Formula & Space group & Functional & Remark & Alloy formation enthalpy from the F-43m parent compounds SiC and SiGe [meV atom⁻¹] \\
\hline
Si2GeC & P-4m2 & LAK & doubtful: it includes the strain energy of another functional's geometry & 507.6 \\
Si4Ge3C & P-43m & PET-OMat-S (machine-learned potential) & - & 252.5 \\